clean Cu(100), Cl atom (bonded to Zr, and to Cu of the surface; one of 4 alike) of intact adsorbed ZrCl4, adsorbed at a surface density of 0.99 × 10¹⁴ per cm² | r2SCAN+rVV10 | bonded Cl–Zr distance 2.48 Å | Cl–Cu bond length to the surface 2.39 Å | vertical offset Δz from the highest non-H atom of the pre-adsorption surface 2.5 Å
bare Si0.5Ge0.5(100), with buckled dimers (p(2×2)), Cl atom (bonded to Zr; one of 2 alike) of intact adsorbed ZrCl4, coverage 0.82 per nm² | r2SCAN+rVV10 (remark: one random arrangement of the alloy) | bonded Cl–Zr distance 2.34 Å | vertical offset Δz from the highest non-H atom of the pre-adsorption surface 3.5 Å
clean Ge(100)-p(2×2) surface with asymmetric dimers, Cl atom (bonded to Zr, and to Ge of the surface) of intact adsorbed ZrCl4, adsorbed at a surface density of 0.78 × 10¹⁴ per cm² | r2SCAN+rVV10 | bonded Cl–Zr distance 2.51 Å | Cl–Ge bond length to the surface 2.50 Å | vertical offset Δz from the highest non-H atom of the pre-adsorption surface 1.6 Å